rhombohedral BiLiO₃ (No. 167), pressure: 8 GPa | GGA-PBEsol | calculated direct gap Eg,dir 1.047 eV; vs experimental value: BiLiO3 (Pccn) at ambient pressure: optical gap 1.7 eV (diffuse reflectance)